First-principles data

When S-decorated Σ3 (111)[1-10] STGB of BCC Mo (solute coverage 1.45 atoms/nm²) is calculated with r2SCAN (remark: this method missed its lab check), the most negative segregation energy among the sites, from the most stable site in bulk Mo (negative = attractive) is -2.29 eV.